Simulation summary

ZrBiO4 (space group P-1), (01-1) surface by band alignment in G0W0 (on r2SCAN's bands) (remark: about 0.4 eV less on a face of like energy) => EA (G0W0, most stable surface) 4.59 eV
olivine-type Cd2GeO4 (space group Pnma), (100) surface by G₀W₀@r2SCAN, with the vacuum from r2SCAN => EA (G0W0, most stable surface) 4.19 eV, G₀W₀ ionization energy (IE) of the lowest-energy facet 7.44 eV
HgMg5O6 (space group C2/m), (10-1) surface by G₀W₀@r2SCAN, with the vacuum from r2SCAN => EA (G0W0, most stable surface) 2.02 eV, G₀W₀ ionization energy (IE) of the lowest-energy facet 5.95 eV